1. rhombohedral Pb<sub>2</sub>ZnFeO<sub>6</sub> (space group R3): PET-OMat-S (machine-learned potential) volume per atom 13.0 Å³ per atom